Computed values

When an O atom (bonded to 3 In and 1 Ga; 2.92 Å from the defect) at an O vacancy holding two H (charge 0; as two H on metals; the missing O was bonded to 2 In, 1 Ga and 1 Zn; nearest metals Ga at 1.8 Å, In at 2.2 Å, In at 2.3 Å, Zn at 2.3 Å and In at 3.6 Å) in InGaZnO4 (amorphous, quench rate = 270 K/ps) is calculated with LAK on r2SCAN geometries (remark: such values missed their lab check; a learned potential made the glass), the ¹⁷O NMR quadrupolar coupling parameter C_Q is 1.75 MHz.
We ran HSE06 on r2SCAN geometries on an O atom (bonded to 3 In at 2.09 to 2.24 Å) in amorphous-phase In2O3 (pristine, quenched model 3) (remark: such values missed their lab check; a learned potential made the glass; the sign means little, as η is near 1) and found that its ¹⁷O NMR quadrupolar coupling parameter C_Q is -4.75 MHz.
We ran r²SCAN on an O atom (bonded to 3 In and 1 Zn; 3.51 Å from the defect) at interstitial H (charge -1; as a hydroxyl; nearest metals Zn at 2.3 Å, In at 2.5 Å, In at 2.6 Å, In at 2.8 Å and In at 2.8 Å) in amorphous indium zinc oxide with an atomic In:Zn ratio of 1:1 (remark: such values missed their lab check; a learned potential made the glass; metals trap two of the electrons, and in HSE06 such forms are almost never as stable as charge +1; includes a lasting rearrangement of the glass) and found that its ¹⁷O NMR quadrupolar coupling parameter C_Q is 2.01 MHz and its electric field gradient asymmetry parameter is 0.49.
When an O atom (bonded to 3 In and 1 Zn; 3.42 Å from the defect) at an O vacancy holding one H (charge -1; as H on metal; the missing O was bonded to 3 In and 1 Zn; nearest metals Ga at 1.7 Å, In at 1.7 Å, In at 2.5 Å, In at 2.9 Å and Zn at 3.2 Å) in amorphous In-Ga-Zn-O (In:Ga:Zn = 4:1:1) is calculated with LAK on r2SCAN geometries (remark: such values missed their lab check; a learned potential made the glass; metals trap two of the electrons, and in HSE06 such forms are almost never as stable as charge +1), the ¹⁷O NMR quadrupolar coupling parameter C_Q is 2.03 MHz.